Calculated properties

P21/c Hf0.5Zr0.5O2 with 3.12% of the cations replaced by Zn, charge-balanced by O vacancies at 1.56% site concentration, film constrained in plane to the (111) net of the polar phase, biaxially strained by 0%, own lowest-energy orientation, alloy modeled by one Zr16Hf15ZnO63 SQS by r2SCAN+rVV10 (remark: the monoclinic phase is strongly distorted) => average bond distance of Zn to its bonded neighbors 2.085 Å
wurtzite GaN with Zn on 16.7% of the cation sites and Zr on 16.7% of the cation sites, (0001) film at +2% biaxial strain, one quasi-random Ga32Zn8Zr8N48 cell by r2SCAN+rVV10 => average bond distance of Zn to its bonded neighbors 2.055 Å